Computed values

[DFT (r2SCAN)] Cu2GeY [Cmcm, no. 63]: Fermi-level density of states = 0.46 per eV per atom
[DFT (r2SCAN)] Ag2BaZn5 [Immm, no. 71]: Fermi-level density of states = 0.47 per eV per atom
[DFT (r2SCAN)] Pd4SnGe3 [Pm]: Fermi-level density of states = 0.27 per eV per atom
[r²SCAN+rVV10] Se3Tl3U [P21/m, no. 11]: Fermi-level density of states = 0.24 per eV per atom